[vdW-DF] ScAlO3 perovskite in Pnma, Ge substituting for Al, 12.5% Ge: computed widest gap near the Fermi level = 3.664 eV, computed gap between filled and empty levels = 0.140 eV
[DFT (r2SCAN)] Ge5S2Se2Te in Cm: computed widest gap near the Fermi level = 0.290 eV, computed gap between filled and empty levels = 0.290 eV
[DD-r2SCANH] SrLa2O4 in Cmcm: computed widest gap near the Fermi level = 4.915 eV, computed gap between filled and empty levels = 4.915 eV
[hybrid DFT (HSE06)] ZnTe in P6_422: computed widest gap near the Fermi level = 1.278 eV, computed gap between filled and empty levels = 1.278 eV [measured: ZnTe (F-43m): band gap 2.2 eV (approximate)]
[DFT (r2SCAN)] KTlCl2 in P4/mmm, neutral missing Cl atom (v_Cl), simulation box of 32 atoms: computed widest gap near the Fermi level = 2.505 eV, computed gap between filled and empty levels = 0.000 eV
[hybrid DFT (HSE06)] GeSi3 in Cmcm, substitutional C impurity at the Ge site (C_Ge), 1-in-8 doping, with +2.4% equibiaxial strain parallel to (010): computed widest gap near the Fermi level = 0.287 eV, computed gap between filled and empty levels = 0.287 eV
[rMGGAC] AgTlGeF6 in P312: computed widest gap near the Fermi level = 3.774 eV, computed gap between filled and empty levels = 3.774 eV
[RS-DDH] MoBiF6 in R-3, neutral antisite Bi on the Mo sublattice (Bi_Mo), simulation box of 32 atoms: computed widest gap near the Fermi level = 4.727 eV, computed gap between filled and empty levels = 4.727 eV, net spin moment of the cell = 9 μB, largest spin moment on one atom = 2.006 μB
[LDA+U] Li2ScRhO4 in P2/m, substitutional Cd impurity at the Li site (Cd_Li) (site 2 of 2), substituted fraction x = 1/8: computed widest gap near the Fermi level = 1.116 eV, computed gap between filled and empty levels = 0.000 eV
[DFT (r2SCAN)] Sr2AuBiO6 in C2/m, substitutional Lu impurity at the Sr site (Lu_Sr), substituted fraction x = 1/10: computed widest gap near the Fermi level = 1.624 eV, computed gap between filled and empty levels = 0.000 eV
[hybrid DFT (HSE06)] MgZn5S3Te3 in P3m1: computed widest gap near the Fermi level = 1.156 eV, computed gap between filled and empty levels = 1.156 eV
[Hartree-Fock] PbTl2OsO6 in R-3, substitutional Zr impurity at the Tl site (Zr_Tl), substituted fraction x = 1/6: computed widest gap near the Fermi level = 4.095 eV, computed gap between filled and empty levels = 4.095 eV
[EV93] In2V2O7 in C2/m, Pb substituting for In, 12.5% Pb: computed widest gap near the Fermi level = 1.028 eV, computed gap between filled and empty levels = 0.000 eV
[DD-RSH-CAM] Mg3Cd3SSe5 in Cm, substitutional Bi impurity at the Mg site (Bi_Mg) (site 2 of 3), substituted fraction x = 1/9: computed widest gap near the Fermi level = 1.518 eV, computed gap between filled and empty levels = 1.340 eV, net spin moment of the cell = 1 μB, largest spin moment on one atom = 0.363 μB
[GFN1-xTB (tight binding)] PtS in P4_2/m, substitutional Ca impurity at the Pt site (Ca_Pt) (site 3 of 3), doped with 6.25% calcium: computed widest gap near the Fermi level = 0.229 eV, computed gap between filled and empty levels = 0.229 eV [measured: PtS (tetragonal, B17, P42/mmc): band gap 0.64 eV (polycrystal, thermal gap, p-type)]
[r2SCAN+D3(BJ)-ATM] Zn4SnGeO8 in C2/m, neutral missing O atom (v_O) (next to 1 Ge and 3 Zn), simulation box of 28 atoms: computed widest gap near the Fermi level = 1.452 eV, computed gap between filled and empty levels = 1.452 eV
[SCAN0] RbSO2H in C2/m, substitutional F impurity at the O site (F_O) (site 2 of 3), substituted fraction x = 1/16 (remark: doubtful): computed widest gap near the Fermi level = 3.385 eV
[r2SCAN+rVV10] CaV2O6 in C2/m, substitutional Se impurity at the O site (Se_O) (site 1 of 3), substituted fraction x = 1/36: computed widest gap near the Fermi level = 1.902 eV, computed gap between filled and empty levels = 1.902 eV
[hybrid DFT (HSE06)] Ra2ScCuO4 in P4/mmm, substitutional Mn impurity at the Sc site (Mn_Sc), substituted fraction x = 1/4: computed widest gap near the Fermi level = 3.087 eV, computed gap between filled and empty levels = 3.087 eV, net spin moment of the cell = 4 μB, largest spin moment on one atom = 3.763 μB
[r2SCAN+D3(BJ)-ATM] high-temperature hexagonal BaAl2O4, substitutional As impurity at the O site (As_O) (5-fold site), substituted fraction x = 1/24: computed widest gap near the Fermi level = 2.955 eV, computed gap between filled and empty levels = 0.000 eV [measured: undoped BaAl2O4 (P63): band gap 5.8 eV (approximate)]
[vdW-DF3-opt1] Cd2ZnS2Se in P1, In substituting for Cd (site 4 of 4), 1 in 8: computed widest gap near the Fermi level = 0.462 eV, computed gap between filled and empty levels = 0.000 eV
[DFT-LDA] MgHgI2 in P63/mmc: computed widest gap near the Fermi level = 3.034 eV, computed gap between filled and empty levels = 3.034 eV
[hybrid DFT (HSE06)] zinc-blende MgSe in F-43m, substitutional Te impurity at the Mg site (Te_Mg), substituted fraction x = 1/27: computed widest gap near the Fermi level = 2.019 eV, computed gap between filled and empty levels = 2.019 eV [measured: undoped MgSe (zinc blende, F-43m): band gap 4.05 eV (300 K)]
[r2SCANh] rhombohedral Al4C3: computed widest gap near the Fermi level = 2.260 eV, computed gap between filled and empty levels = 2.260 eV [measured: band gap 3.0 eV (approximate value)]